Computed values

According to DFT (r2SCAN), Ga$_{2}$ZnAg$_{2}$S$_{5}$ in Cm, #8 ((001) plane strained biaxially by -1.5%) has a calculated E$_{g}$^dir of 1.040 eV.
At the DFT (PBEsol) level, wolframite-type WMgO$_{4}$ in P2/c, #13 (-1% uniaxial deformation along [010]) shows a calculated E$_{g}$^dir of 3.474 eV. Measurements on unstrained WMgO4 (wolframite, P2/c) find a band gap of 4.06 eV (direct, optical absorption).